Calculated properties

Compound & Space group & System & Functional & Remark & Result \\
\hline
Ti2W2AlC3 & P3m1 & Ge_Al defect (next to 6 Al and 6 Ti), x_Ge = 25% & DFT-PBEsol & - & D(E) averaged from about 0.4 eV below to about 0.4 eV above EF 0.323 states/eV per atom \\
SrPbZrRuO6 & I-4 & - & DFT-PBEsol & - & D(E) averaged from about 0.4 eV below to about 0.4 eV above EF 0.307 states/eV per atom; electron spin polarization in an energy window around EF -57.61 %; maximum local spin moment 1.371 μ_B; Sr2ZrRuO6–Pb2ZrRuO6 mixing energy (I4/m endmembers as reference) -1.620 meV/atom \\
ordered Hf0.8Ti0.2C & R-3m & v_C[0] defect (site 2 of 3), simulation box of 40 atoms & DFT-PBEsol & - & D(E) averaged from about 0.4 eV below to about 0.4 eV above EF 0.182 states/eV per atom \\
ordered Hf0.6Ti0.4N & R-3m & Zr_Hf defect (site 1 of 2), x_Zr = 16.7% & DFT-PBE & - & D(E) averaged from about 0.4 eV below to about 0.4 eV above EF 0.378 states/eV per atom \\
TiTaNb2N4 & P3m1 & neutral N vacancy (next to 3 Ta and 3 Ti), under +1.5% of biaxial strain in the (0001) plane, 32-atom cell & DFT-r2SCAN & - & D(E) averaged from about 0.4 eV below to about 0.4 eV above EF 0.338 states/eV per atom \\
InLiO & P4/mmm & Co_Li defect, x_Co = 25% & WC & doubtful & D(E) averaged from about 0.4 eV below to about 0.4 eV above EF 0.431 states/eV per atom; electron spin polarization in an energy window around EF -55.04 % \\
Sc4Ir7Si6 & Im-3m & neutral Ir vacancy (6-fold site), 34-atom cell & LAK & - & D(E) averaged from about 0.4 eV below to about 0.4 eV above EF 0.434 states/eV per atom \\
CoAgCu2Al6 & P3m1 & Pt substituting for Cu (next to 3 Ag and 8 Al), 1 in 6 & DFT-r2SCAN & - & D(E) averaged from about 0.4 eV below to about 0.4 eV above EF 0.199 states/eV per atom \\
NbMo3S8 & P-6m2 & v_S[0] defect (site 1 of 4), simulation box of 36 atoms & GFN1-xTB (tight binding) & doubtful: it relaxed to a cell whose proportions differ from the given one's by over 8% & D(E) averaged from about 0.4 eV below to about 0.4 eV above EF 0.285 states/eV per atom \\
Cu7Zn & P2/m & Fe_Cu defect (site 1 of 5), 1/28 substitution & DFT-PBEsol & - & D(E) averaged from about 0.4 eV below to about 0.4 eV above EF 0.365 states/eV per atom; electron spin polarization in an energy window around EF -14.28 %; net magnetic moment of the simulation cell (spin only) 2.248 μ_B; maximum local spin moment 2.301 μ_B \\
Pd3Pt5Ge4Si4 & Cm & - & DFT-PBE & - & D(E) averaged from about 0.4 eV below to about 0.4 eV above EF 0.279 states/eV per atom; Pd2GeSi–Pt2GeSi mixing energy (Pmn21 endmembers as reference) -17.01 meV/atom \\
platinum dialuminide & I4/mmm & ε_biaxial = +1%, strain plane (001) & DFT-PBE & - & D(E) averaged from about 0.4 eV below to about 0.4 eV above EF 0.406 states/eV per atom \\
beta-diniobium nitride & P-31m & v_N[0] defect (site 1 of 2), simulation box of 27 atoms & DFT-PBE & - & D(E) averaged from about 0.4 eV below to about 0.4 eV above EF 0.518 states/eV per atom \\
ordered ZrSi1.5Ge0.5 & Pm & - & DFT-r2SCAN & - & D(E) averaged from about 0.4 eV below to about 0.4 eV above EF 0.231 states/eV per atom \\
zirconium carbosulfide MAX phase & - & - & DFT-PBEsol & - & D(E) averaged from about 0.4 eV below to about 0.4 eV above EF 0.226 states/eV per atom \\
YCo5 & P6/mmm & Zn substituting for Co (6-fold site), 3.33% Zn & DFT-PBEsol & - & D(E) averaged from about 0.4 eV below to about 0.4 eV above EF 1.394 states/eV per atom; electron spin polarization in an energy window around EF -63.10 %; net magnetic moment of the simulation cell (spin only) 38.53 μ_B; maximum local spin moment 1.453 μ_B \\
Ta2Nb2AsP3 & C2 & Si substituting for P (next to 4 Nb and 2 Ta), 16.7% Si & DFT (LDA) & doubtful & D(E) averaged from about 0.4 eV below to about 0.4 eV above EF 0.328 states/eV per atom \\
nickel cobalt sulfide & Fd-3m & As_S defect, x_As = 12.5% & DFT-r2SCAN & - & D(E) averaged from about 0.4 eV below to about 0.4 eV above EF 0.486 states/eV per atom \\
η2-AlCu & C2/m & Au_Cu defect (site 3 of 3), 1/15 substitution & DFT-PBE & - & D(E) averaged from about 0.4 eV below to about 0.4 eV above EF 0.181 states/eV per atom \\
tantalum monocarbide & I4/mmm & v_Ta[0] defect, 32-atom supercell at -1.6% (001) epitaxial strain & DFT-PBE & - & D(E) averaged from about 0.4 eV below to about 0.4 eV above EF 0.308 states/eV per atom \\
Hf3TaSe7Te & P3m1 & - & rev-vdW-DF2 & - & D(E) averaged from about 0.4 eV below to about 0.4 eV above EF 0.273 states/eV per atom \\
Pb3CdSn2Se6 & Cmmm & - & WC & - & D(E) averaged from about 0.4 eV below to about 0.4 eV above EF 0.079 states/eV per atom \\
Ta2NbN3 & P-6 & Zr_Ta defect (3-fold site), x_Zr = 8.33% & rev-vdW-DF2 & - & D(E) averaged from about 0.4 eV below to about 0.4 eV above EF 0.101 states/eV per atom \\
NiAs-type aluminum arsenide & - & - & DFT-PBEsol & - & D(E) averaged from about 0.4 eV below to about 0.4 eV above EF 0.211 states/eV per atom \\